## Sn2GeSiO8 [C2/m], neutral O vacancy (next to 1 Ge and 2 Sn), 36-atom cell
GGA-PBEsol results
computed largest Eg near the Fermi energy: 1.823 eV
computed occupied-unoccupied gap: 1.823 eV